Compound, Space group, Case, Theory, Isotropic ¹⁷O hyperfine coupling a [MHz], Axial ¹⁷O hyperfine coupling b (A∥ = a + 2b) [MHz], Quadrupole coupling eQVzz/h of ¹⁷O [MHz], Net spin on the atom (in its Voronoi cell) [electrons]
monoclinic ZrO2, P21/c, "Tc on Zr's site, charge -1, spin 1, about C1 symmetry, nucleus: O with 2 Zr at 2.04 to 2.13 Å and 1 Tc at 2.10 Å, 2.1 Å from the atom with the most spin", DD-PBE0 on HSE06 geometries, 2.08, -2.30, -2.90, 0.035